Simulation summary

We ran HSE06 ΔSCF on r2SCAN+rVV10 geometries on a C atom (bonded to 4 F) of intact adsorbed CF4 on monoclinic HfO2(001) after fluorination, with 7.6 F atoms/nm² in bridge sites (coverage 0.95 × 10¹⁴ cm⁻²) (remark: its lab check passed, but had no case like this; one of several forms of this termination; the surface is metastable, as it has a lower form) and found that its E_B(C 1s) (adsorbate-free surface E_vac = 0, calibrated to one experimental line) is 301.70 eV. When a C atom (in C12H29N3Ta; bonded to 2 H, N and C; one of 4 alike) of the adsorbed product of the step N-H* + Ta(NtBu)(NEt2)3 → N-Ta(NtBu)(NEt2)2* + HNEt2 on β-Si3N4(0001) with 6.0 NH2 and 6.0 NH per nm² (coverage 0.67 per nm²) is calculated with HSE06 ΔSCF on r2SCAN+rVV10 geometries (remark: its lab check passed, but had no case like this; the product may have lower forms), the E_B(C 1s) (adsorbate-free surface E_vac = 0, calibrated to one experimental line) is 290.04 eV. We ran r2SCAN ΔSCF on r2SCAN+rVV10 geometries on a C atom (in C8H25N4Zr; bonded to 3 H and N; one of 8 alike) of reacted Zr(NMe2)4 (turned into C8H25N4Zr (with H from the slab, on O)) on a-Al2O3 functionalized with OH at 7.2 groups/nm² (coverage 0.45 × 10¹⁴ cm⁻²) (remark: its lab check passed, but had no case like this; one small patch, and a learned potential made the glass; the surface is metastable, as it has a lower form; other products may be lower) and found that its E_B(C 1s) (adsorbate-free surface E_vac = 0, calibrated to one experimental line) is 290.34 eV.